DFT results

Ti6AuPd [No. 200] was studied in LDA, where its enthalpy of formation equals -0.42 eV per atom. VS2 [R-3m] (+1.6% biaxial strain in the (0001) plane, other dimensions held) was studied in LDA (VWN), where its magnetic moment per atom equals 0.00 μ_B/atom. Cd6SeTe5 [P-4m2] was studied in PBEsol (remark: doubtful), where its mean high-frequency relative permittivity equals 9.054, its average lattice thermal conductivity at 300 K equals 4.537 W/mK, its phonon thermal conductivity perpendicular to the c-axis at 300 K equals 4.697 W/mK, its lattice thermal conductivity κ_L along c at 300 K equals 4.218 W/mK, its mean phonon thermal conductivity κ_ph at 300 K, excluding phonon-isotope scattering equals 4.607 W/mK and its directionally averaged long-wavelength refractive index equals 3.009. Within HISS, MnGaGe [P4/nmm] (-1.2% biaxial strain in the (100) plane) (remark: doubtful) is found to have a volume of 17.4 Å³ per atom. AgInGa2 [Pmm2] was studied in r²SCAN, where its volume equals 19.4 Å³ per atom. Within r2SCAN+D3(BJ), NaZnSb (sodium zinc antimonide) [No. 187] is found to have a theoretical minimum vertical band gap of 1.015 eV. SiC2N4 [No. 224] (under 4 GPa) was studied in HSE06, where its theoretical minimum vertical band gap equals 5.556 eV. Within MVS, PbHgSSe [P3m1] is found to have a directionally averaged hole effective mass (harmonic mean) of 0.826 mₑ. Within SevenNet-l3i5 (machine-learned potential), Fe8Co3Ni [C2/m] is found to have an enthalpy of formation of -0.13 eV per atom. Within PET-OMAD-S (machine-learned potential), ScGaAlN3 [No. 107] (under 16 GPa) is found to have a volume of 9.1 Å³ per atom. Within r2SCAN+D3(BJ), TlOCl [Pmmn] is found to have a theoretical minimum vertical band gap of 1.392 eV. Ta2Pb [No. 139] (-1.2% (110) biaxial strain) was studied in HSE06 (remark: without LO-TO splitting), where its highest optical phonon frequency at Γ equals 172 cm⁻¹. Nb4CN [No. 119] was studied in r2SCAN+SOC, where its enthalpy of formation equals -0.70 eV per atom. LaBiO2Se [No. 11] (uniaxial [001] strain of +1.5%) was studied in PBEsol, where its wavenumber of the lowest-lying optical phonon at the Brillouin zone centre (negative if imaginary) equals 64.39 cm⁻¹, its mean high-frequency relative permittivity equals 7.432 and its directionally averaged long-wavelength refractive index equals 2.726. Within MS-B86bl, CsDyS2 [No. 194] is found to have a volume of 30.1 Å³ per atom. Within OFR2, VPt2Al [No. 225] is found to have a magnetic moment per atom of 0.53 μ_B/atom. Within OFR2, ZrS (zirconium monosulfide) [No. 189] is found to have a mean density of states in a window of roughly ±0.2 eV centred on E_F of 0.309 states/eV per atom. PtSSe [C2/m] was studied in r2SCAN+rVV10, where its enthalpy of formation equals -0.47 eV per atom. Within BLYP, K2PdClBr3 [No. 38] is found to have a volume of 36.2 Å³ per atom. Within r²SCAN, ordered Mg0.2Zn0.8Se [No. 160] is found to have a wavenumber of the lowest-lying optical phonon at the Brillouin zone centre (negative if imaginary) of 34.69 cm⁻¹. Within AM05, ScRhAu2 [P4/mmm] (-1.5% uniaxial strain along [110]) is found to have a volume of 16.1 Å³ per atom. Within r²SCAN, C15 NbCr2 [Fd-3m] (+2.4% uniaxial strain along [110], other dimensions held) (remark: without LO-TO splitting) is found to have a highest optical phonon frequency at Γ of 390 cm⁻¹. Within MS2, ordered KCd0.5Zn0.5F3 [No. 225] is found to have a volume of 15.1 Å³ per atom. CsRbThGeS4 [No. 10] was studied in MACE-MPA-0 (machine-learned potential), where its K_0 equals 37 GPa.